{"formula": "Al5InP2As3Sb", "sg": "P1, no. 1", "xc": "r²SCAN", "ΔHf [eV per atom]": -0.54}
{"formula": "Y2O3", "case": "slab cut parallel to the (100) plane, about 11 Å thick, with S for the outermost O", "xc": "r²SCAN", "ionization potential [eV]": 5.56}
{"formula": "IrPdGe", "sg": "P4/nmm", "case": "Au substituting for Pd, 1 in 8", "xc": "optB86b-vdW", "density of states N(E) averaged over approximately EF ± 0.4 eV [states/eV per atom]": 0.615}
{"formula": "WMoO6", "sg": "Pm", "case": "sheet, 2 layers", "xc": "PBE0@PBE", "remark": "doubtful", "E_vac − E_CBM [eV]": 6.24}
{"formula": "MgZnO2", "sg": "P3m1", "case": "N substituting for O (next to 3 Mg and 1 Zn), 1 in 18", "xc": "GGA-PBE", "length of lattice vector a [Å]": 3.299, "unit cell dimension c [Å]": 5.233, "⟨d⟩ from the doped site to its 4 NNs [Å]": 2.022, "per-atom volume change ΔV/V0 [%]": 0.638}
{"formula": "LaNi2P2", "sg": "I4/mmm, no. 139", "xc": "GGA-PBEsol", "density of states N(E) averaged over approximately EF ± 0.4 eV [states/eV per atom]": 0.467}
{"formula": "Ga2CO", "sg": "P3m1, no. 156", "case": "(11-20) surface, 8.3 Å film", "xc": "r²SCAN", "remark": "doubtful", "density of states N(E) averaged over approximately EF ± 0.2 eV [states/eV per atom]": 0.075}
{"formula": "ordered Mg0.8Zn0.2O", "sg": "I4/mmm, no. 139", "xc": "GGA-PBEsol", "cell volume per atom [Å^3/atom]": 9.4}
{"formula": "MoAlB MAB phase", "case": "(0 0 1) surface, 7.7 Å film", "xc": "r²SCAN", "remark": "doubtful: it includes the strain energy of another functional's geometry", "surface energy γ [J m-2]": 2.97}
{"formula": "skutterudite CeOs4P12", "case": "substitutional germanium on the phosphorus site, 1 in 24", "xc": "MACE-MPA-0 (machine-learned potential)", "substitutional energy [eV]": 1.07}
{"formula": "Lu2PBi", "sg": "R-3m, no. 166", "xc": "GGA-PBEsol", "length of lattice vector a [Å]": 4.010, "unit cell dimension c [Å]": 20.77, "D_calc [g cm⁻³]": 10.16, "⟨dNN⟩ [Å]": 2.823, "shortest interatomic distance d_min [Å]": 2.748}
{"formula": "ordered SnSe0.75S0.25", "sg": "Pm-3m, no. 221", "xc": "GGA-PBEsol", "ΔHf [eV per atom]": -0.43}